When Si on Hf's site next to Ti on Hf's site in monoclinic HfO2 [P21/c] (charge +1, spin 1/2, about C1 symmetry, nucleus: O with 3 Hf at 2.06 to 2.16 Å, 2.57 Å from the atom with the most spin) is calculated with HSE06 (remark: a lower, rearranged state exists), the principal ¹⁷O hyperfine value (smallest in size) is -2.26 MHz, the principal ¹⁷O hyperfine value (middle in size) is -2.36 MHz, the principal ¹⁷O hyperfine value (largest in size) is -8.85 MHz and the core-polarization part of the isotropic ¹⁷O hyperfine coupling is 1.57 MHz.

When the V$_\text{Ga}$–S$_\text{O}$ center in monoclinic Ga$_{2}$O$_{3}$ (charge 0, spin 1/2, on the Ga site with 4 O at a mean 1.84 Å and the O site with 3 Ga at a mean 1.87 Å, about C1 symmetry, nucleus: O with 1 S at 1.60 Å and 1 Ga at 2.02 Å, 1.6 Å from the atom with the most spin) is calculated with HSE06 (remark: a lower, rearranged state exists), the principal ¹⁷O hyperfine value (smallest in size) is 0.27 MHz, the principal ¹⁷O hyperfine value (middle in size) is -1.41 MHz, the principal ¹⁷O hyperfine value (largest in size) is -64.1 MHz and the core-polarization part of the isotropic ¹⁷O hyperfine coupling is 16.9 MHz.